Computed values

Task: estimate the r²SCAN result for orthorhombic KSF5 (No. 62).
Answer: electron effective mass along a 1.0 mₑ, electron effective mass along b 1.6 mₑ and conduction-band effective mass along c 2.1 mₑ